Q: What does DFT (PBEsol) give for a cobalt-on-gallium substitution (Co(Ga)) in CaGaAlS₄ (C2/c) (1 out of 6)?
A: The calculated largest energy gap near the Fermi level is 0.478 eV and the calculated occupied-unoccupied gap is 0.478 eV.

Task: estimate the HSE06 hybrid DFT result for an oxygen-on-fluorine substitution (O(F)) in BaPbF₆ (R-3m) (x_O = 4.17%).
Answer: calculated largest energy gap near the Fermi level 4.059 eV, calculated occupied-unoccupied gap 4.059 eV, net spin magnetization integrated over the cell 1 μ_B and largest on-site spin moment 0.916 μ_B

Q: What does DD-r²SCANH give for Zr₃Ni₄Sb₂As₂ (Fmm2)?
A: The calculated largest energy gap near the Fermi level is 0.791 eV and the calculated occupied-unoccupied gap is 0.791 eV.

Task: estimate the PBEsol+D3(BJ) result for Te substituting for I (site 2 of 2) in I (Cmcm) (1 in 32).
Answer: calculated largest energy gap near the Fermi level 0.818 eV and calculated occupied-unoccupied gap 0.076 eV
In experiments on undoped I (Cmce), the band gap is 1.3 eV.

Q: What does HSE06+D3(BJ) give for a cadmium-on-bismuth substitution (Cd(Bi)) (site 4 of 4) in ordered Bi₂S₀.₅Te₂.₅ (P1) (1 out of 12)?
A: The calculated largest energy gap near the Fermi level is 0.877 eV and the calculated occupied-unoccupied gap is 0.000 eV.

Task: estimate the r2SCAN meta-GGA result for Ge substituting for Mo in BaMoO4 (C2/c) (1 in 4).
Answer: calculated largest energy gap near the Fermi level 3.400 eV and calculated occupied-unoccupied gap 0.715 eV
As measured, undoped BaMoO4 (scheelite, I41/a) has an optical gap of 4.3 eV (powder, solid-state synthesis at 900 C, crystallite size 154 nm, UV-Vis absorption).

Task: estimate the SCAN+rVV10 result for Ba substituting for La in La2Sn2O7 (Fd-3m) (1 in 8) (remark: doubtful: the moment doesn't fit the electron count, so bands are partly filled on this k-mesh).
Answer: calculated largest energy gap near the Fermi level 3.363 eV and calculated occupied-unoccupied gap 0.000 eV
When undoped La2Sn2O7 (cubic, Fd-3m) is measured, the optical gap is 3.93 eV (hydrothermal powder, 13 nm crystallites, from absorption edge, UV-vis diffuse reflectance).

Task: estimate the DFT (PBEsol) result for ordered Mg₀.₄Cd₀.₄Zn₀.₂Te (Cm).
Answer: calculated largest energy gap near the Fermi level 1.043 eV and calculated occupied-unoccupied gap 1.043 eV

Q: What does HSE06 hybrid DFT give for a neutral nitrogen-site vacancy (V(N)) (next to 2 Ga and 2 In) in ordered In₀.₅Ga₀.₂₅Al₀.₂₅N (Amm2) (32-site supercell)?
A: The calculated largest energy gap near the Fermi level is 2.211 eV and the calculated occupied-unoccupied gap is 0.000 eV.

Task: estimate the HSE06 hybrid DFT result for Ge substituting for C in monoclinic BaCO3 (P21/m) (1 in 8).
Answer: calculated largest energy gap near the Fermi level 4.732 eV and calculated occupied-unoccupied gap 4.732 eV

Task: estimate the HSE06+D3(BJ) result for HfSn₂S₂Se₄ (P3m1).
Answer: calculated largest energy gap near the Fermi level 1.310 eV and calculated occupied-unoccupied gap 1.310 eV

Q: What does HSE06 hybrid DFT give for a neutral beryllium interstitial (Beᵢ) in RbBe₄As₃ (P4/mmm) (64-site supercell)?
A: The calculated largest energy gap near the Fermi level is 1.066 eV and the calculated occupied-unoccupied gap is 0.000 eV.

Q: What does HSE06 hybrid DFT give for Pb substituting for Sn in half-Heusler TaCoSn (F-43m) (1 in 8)?
A: The calculated largest energy gap near the Fermi level is 1.483 eV and the calculated occupied-unoccupied gap is 1.483 eV.

Task: estimate the DSH result for an antimony-on-germanium substitution (Sb(Ge)) in Li₂ZnGeS₄ (Pc) (1 out of 4).
Answer: calculated largest energy gap near the Fermi level 1.798 eV, calculated occupied-unoccupied gap 1.661 eV, net spin magnetization integrated over the cell 1 μ_B and largest on-site spin moment 0.185 μ_B
When undoped Li2ZnGeS4 (β, monoclinic, Pc) is measured, the band gap is 3.49 eV.

Q: What does N12-SX give for a neutral strontium interstitial (Srᵢ) in Sr₂CuO₂Cl (R-3m) (24-site supercell)?
A: The calculated largest energy gap near the Fermi level is 2.665 eV and the calculated occupied-unoccupied gap is 2.665 eV.

Q: What does HSE06 hybrid DFT give for an antimony-on-zirconium substitution (Sb(Zr)) in K₂Li₂ZrTe₄ (C2) (1 out of 4)?
A: The calculated largest energy gap near the Fermi level is 1.130 eV, the calculated occupied-unoccupied gap is 0.621 eV, the net spin magnetization integrated over the cell is 1 μ_B and the largest on-site spin moment is 0.121 μ_B.